Computed values

With RS-DDH, we obtain for Sr2Ca2Sb2S [I4/mmm, tetragonal] a calculated band-gap energy of 1.3 eV.
With rSCAN, we obtain for Ta2Cr3C2N3 [P3m1, trigonal] a calculated band-gap energy of 0.0 eV.
Calculations on SrHfPb2O6 [F-43m] (on the lattice of CaHfPb2O6) with HSE06 yield a calculated band-gap energy of 4.3 eV.
With MS0, we obtain for WTi2Mo2C5 [R3m, rhombohedral] (-1.2% equibiaxial strain in (0001)) a calculated band-gap energy of 0.0 eV.
Calculations on Cs2InBiI6 [Fm-3m, cubic] with TPSSh yield a calculated band-gap energy of 1.0 eV.
With HSE12s, we obtain for CaC2 [P42/mnm, tetragonal] a calculated band-gap energy of 3.3 eV.
Calculations on C2H6Zn [P21/c, monoclinic] with HSE06+D3 yield a calculated band-gap energy of 5.5 eV.
Calculations on CsRbCa2As2 [P4mm] with HSE06 yield a calculated band-gap energy of 2.0 eV.